Computed values

SnTi3O8 (Immm, orthorhombic) | B3LYP | calculated direct gap E_g^dir 3.62 eV | calculated electronic band gap E_g with SOC included 3.62 eV | crystallographic density D_x 4.91 g/cm³ | energy above the convex hull of competing phases 61 meV/atom
Ti4Li2O9 (P-3c1, trigonal) | HSE06 hybrid DFT | calculated direct gap E_g^dir 4.77 eV | crystallographic density D_x 3.87 g/cm³ | energy above the convex hull of competing phases 14 meV/atom
Nb2ThAgO3N3 (R3, rhombohedral) | HSE06 hybrid DFT | high-frequency relative permittivity 7.95 | min ω_opt(Γ) -86 cm-1 | highest optical phonon frequency for q → 0 including the nonanalytic term 971 cm-1
Cu3MnMg2Sb3 (Imm2, orthorhombic), double counting: following, bands: r2scan, kelvin: 600 | r2SCAN+DMFT at 600 K, paramagnetic, with an assumed rate for phonons (remark: with mostly assumed scattering) | DMFT resistivity in the paramagnetic state at 600 K 2531 μΩ-cm | paramagnetic DMFT Seebeck coefficient at 600 K -13 uV/K
Cu2ZrSc (Fm-3m, cubic) | r2SCAN meta-GGA | ΔE_f -0.17 eV atom⁻¹
Ni11Zn2O13 (Immm, orthorhombic) | r2SCAN+U | rigidity modulus 102 GPa | Young modulus 263 GPa
Al2MgSiN4 (Pmn21, orthorhombic) | r2SCAN meta-GGA | dominant Raman peak position (shifts > 50 cm⁻¹) 592 cm-1 | differential Raman cross-section per unit volume of the most intense peak above 50 cm⁻¹ 9.5 10⁻⁹ per cm and steradian | combined scattering efficiency of all Raman peaks above 50 cm⁻¹ (longitudinal optical phonons omitted) 77.4 10⁻⁹ per cm and steradian | fraction of the total integrated Raman intensity in the strongest peak 12 % | maximum zone-center phonon frequency without the nonanalytic correction 889 cm-1
zinc fluoride (110) surface (Pbcn, orthorhombic) | r2SCAN meta-GGA | γ_surf 0.62 J/m2
Mg3K6As4S12 (310) surface (P-43m, cubic) | r2SCAN meta-GGA (remark: perhaps lowered by a distortion) | γ_surf 0.14 J/m2
NbHf5N6 (C2/m, monoclinic) | r2SCAN meta-GGA | rigidity modulus 157 GPa | Young modulus 399 GPa
V3C2H (R-3m, rhombohedral) | DFT (PBEsol) | net magnetization 0.00 μB/atom
Be2B2O5 (C2, monoclinic), temperature: 300 | Boltzmann equation in PET-MAD, on a structure that the potential relaxed and DFT didn't | κ_C/(κ_P + κ_C) at 300 K (phonon BTE, ML potential) 0.61 % | 4ph share of the total scattering rate of heat-carrying phonons at 300 K (phonon BTE with an ML potential) 2.5 % | Λ at κ_cum/κ_L = 0.5 (MLP-based phonon BTE, 300 K) 64.1 nm | a-axis lattice thermal conductivity at 300 K (BTE, machine-learned potential) 48.25 W/(m K) | κ_ph,b (300 K, MLIP + BTE) 50.93 W/(m K) | phonon thermal conductivity along the c axis at 300 K from the BTE with an ML potential 64.25 W/(m K)
Ta3Ge (210) surface (Pnma, orthorhombic) | r2SCAN meta-GGA | γ_surf 2.47 J/m2
PdCaO2 (C2/m, monoclinic) | DD-RSH-CAM with spin-orbit coupling | calculated E_gap 3.92 eV
Hf3CaS6 (I41/amd, tetragonal) | r2SCAN+rVV10 | ΔE_f -1.88 eV atom⁻¹
TaTi2HfN4 (P63/mmc, hexagonal) | r2SCAN meta-GGA | rigidity modulus 181 GPa | Young modulus 452 GPa